Simulation summary

Crystal & Space group & Theory & Result \\
\hline
Zr2Zn2Al & P4/mbm & r2SCAN meta-GGA & mean Bader charge (Zr) 1.32 e; mean Bader charge (Zn) -1.51 e; mean Bader charge (Al) 0.37 e \\
Ba$_{4}$TeSe$_{2}$S & Imma, No. 74 & r²SCAN+rVV10 & electrons per atom (filled shells, Ba 5p) 6.0; band centre from the valence band top (filled shells, Ba 5p) -12.14 eV; electrons per atom (filled shells, Te 5s) 1.8; band centre from the valence band top (filled shells, Te 5s) -9.08 eV; electrons per atom (filled shells, Te 5p) 5.4; band centre from the valence band top (filled shells, Te 5p) -0.81 eV \\